Computed values

At the HSE06 level, TiMnRhGe [F$\bar{4}$3m, #216] (under biaxial strain of -0.8% in the (001) plane) shows a computed E$_g$ of 1.00 eV.